Simulation summary

formula & system & functional & remark & partial charge of the reacting O atom at the transition state from Bader analysis [e] & partial charge of the reacting H atom at the transition state from Bader analysis [e] & partial charge of the reacting Al atom at the transition state from Bader analysis [e] & partial charge of the reacting C atom at the transition state from Bader analysis [e] \\
\hline
methylated amorphous SiO2 with 2.8 × 10¹⁴ Si-CH3/cm² and 1.4 × 10¹⁴ OH/cm² (SiOCH model) & reaction O-H* + Al(iBu)3 → O-Al(iBu)2* + isobutane (Al(iBu)3 = triisobutylaluminium) at a full inhibitor layer of (dimethylamino)trimethylsilane (bound by SiMe3(NMe2) + H* → SiC3H9* + C2H7N; 0.7 per nm²), simulation cell cross-section 1.45 nm² & r2SCAN+rVV10 & one patch of a glass that a learned potential made; the slab may have a lower form & -1.59 & 0.52 & 2.39 & -0.66 \\